Calculated properties

hexagonal RbZrBr₃ [P6₃/mmc], same cell size and shape as RbTiBr₃ by r²SCAN+SOC -> density of states within about 0.2 eV of the Fermi level 0.517 states/eV per atom
monoclinic PtTa₂Te₆ [C2/m] by vdW-DF -> density of states within about 0.2 eV of the Fermi level 0.475 states/eV per atom
TaSi2 [C2/m] by GGA-PBEsol -> density of states within about 0.2 eV of the Fermi level 0.520 states/eV per atom
CoAu2Sn2 [P3m1] by GGA-PBEsol -> density of states within about 0.2 eV of the Fermi level 0.467 states/eV per atom, shear modulus (Hill average) 25.75 GPa, Young's modulus (Hill average) 71.84 GPa, elastic constant C11 154.7 GPa, elastic constant C12 102.5 GPa, elastic constant C13 99.48 GPa